Calculated properties

Nb8FeCo7Si8 (P-4m2), far pair by PBEsol (remark: doubtful) -> total spin magnetic moment of the cell 0.350 Bohr magnetons, largest local magnetic moment (spin contribution) 0.099 Bohr magnetons, defect–defect interaction energy (negative if attractive) 0.002 eV
NiRu6Ta5 (Immm), neutral Ni_Ru (next to 1 Ni, 5 Ru and 7 Ta), 24-atom cell, chemical potentials of the pure elements by SevenNet-0 (machine-learned potential) -> formation energy 0.6 eV
InPd4Sb3 (Imm2), (100) surface, 8.1 Å film by r2SCAN -> nearest-neighbor distance averaged over all atoms 2.637 Å, film thickness (nucleus to nucleus) 6.361 Å, minimum atomic pair distance r_min 2.586 Å
Au2Ba (110) surface (I41/amd), slab thickness = 9.4 Å by r2SCAN -> surface energy per unit area 0.5 J/m^2
ordered MgS0.75Te0.25 (P-4m2) by HSE06 -> volume per atom 25 Å³/atom
ClI2Sc (C2/m) by SG4 -> calculated maximum bandgap in the neighbourhood of the Fermi energy 2.006 eV, calculated ε(lowest unoccupied) − ε(highest occupied) 2.006 eV
C2NiPu (010) surface (Amm2), slab thickness = 4.5 Å by r2SCAN -> magnetization M 1.4 Bohr magnetons per atom
NPtV3 (C2/m) by PET-OMAD-S (machine-learned potential) -> volume per atom 12 Å³/atom
Ir3W, (100) slab, ~9 Å slab cut parallel to {0001} of the hexagonal parent structure, with Rh occupying the outermost Ir sites by r2SCAN -> density of states within about 0.2 eV of the Fermi energy 0.934 states/eV per atom
ordered TiMoSe3.5Te0.5 (Pm) by rev-vdW-DF2 -> density of states within about 0.4 eV of the Fermi energy 0.613 states/eV per atom
Ti6CSb2 (Fm-3m), (111) surface, 19.1 Å film by r2SCAN+D3(BJ)+SOC (remark: doubtful: it includes the strain energy of another functional's geometry) -> surface energy per unit area 1.8 J/m^2
Hf4TiSSe9 (Cm), sheet, 1 layer by r2SCAN+D3(BJ) -> valence band maximum below the vacuum level 5.8 eV
S4Se4Sn3V (P2/m), Sb_S (next to 3 Sn), substitution level 1/8 by r2SCAN+D3(BJ) -> density of states within about 0.4 eV of the Fermi energy 0.203 states/eV per atom, spin polarization near the Fermi level 40.06 %, total spin magnetic moment of the cell 2.959 Bohr magnetons, largest local magnetic moment (spin contribution) 1.689 Bohr magnetons
Yb2PdPt5 (I4/mmm) by PET-OMat-S (machine-learned potential) -> bulk modulus B 167 GPa
NiSSe (P213), Pd_Ni, substitution level 1/8 by optB88-vdW -> density of states within about 0.4 eV of the Fermi energy 0.682 states/eV per atom
Ba2CdF2Se2 (P-4m2) by DD-r2SCANH -> calculated maximum bandgap in the neighbourhood of the Fermi energy 3.691 eV, calculated ε(lowest unoccupied) − ε(highest occupied) 3.691 eV
HfNbNiGe2 (C2/m) by PBEsol -> heat of formation -0.6 eV atom⁻¹
P2Ru3Ti (Pmc21) by PET-MAD-S 1.6 (machine-learned potential) -> heat of formation -0.8 eV atom⁻¹
AgCa2O6Ru (R3), K_Ca (site 1 of 2), substitution level 1/14 by r2SCAN -> calculated ε(lowest unoccupied) − ε(highest occupied) 0.000 eV
AuCa4Pt (101) surface (P4/mmm), slab thickness = 4.0 Å by vdW-DF-C09 -> surface energy per unit area 0.8 J/m^2
Al5Ta4 (110) surface (I4/mmm), slab thickness = 12.5 Å by r2SCAN-L (remark: doubtful: it includes the strain energy of another functional's geometry) -> surface energy per unit area 2.4 J/m^2
P2RuSc6 (P31m) by optB88-vdW -> density of states within about 0.4 eV of the Fermi energy 1.067 states/eV per atom
WC-type CMo, Cr_Mo, substitution level 1/18 by HSE06 (remark: doubtful: it includes the strain energy of another functional's geometry) -> energy of substitution 1.9 eV
zinc-blende CuI (110) surface, slab thickness = 8.4 Å by r2SCAN -> nearest-neighbor distance averaged over all atoms 2.541 Å, film thickness (nucleus to nucleus) 6.721 Å, minimum atomic pair distance r_min 2.526 Å